PBEsol on r2SCAN+rVV10 geometries run on isolated TiO2(001) slab of 6 cation planes built from the α-PbO2-like Pbcn phase, indexed on a 4.5 × 5.5 × 4.9 Å cell, 2×1 cell, with 5 H2O taken up on each face per 50 Å² cell (remark: not checked against measurements; these methods wrongly put other TiO2 phases below rutile) finished: total energy minus the energies of bulk rutile (P42/mnm) and isolated H2O at 0 K = -172.4 meV per cation, energy of the parent bulk crystal relative to bulk rutile (P42/mnm) = -23.0 meV per cation